First-principles data

Meep, on r²SCAN+rVV10 with the gap of HSE06 predicts that BaSb$_2$O(BO$_3$)$_2$ (P6$_3$/m) has a metalens zone efficiency at 532 nm of 29.8 %. Meep, on r²SCAN with the gap of HSE06 predicts that scheelite-type BaMoO$_4$ has a metalens zone efficiency at 532 nm of 24.7 %.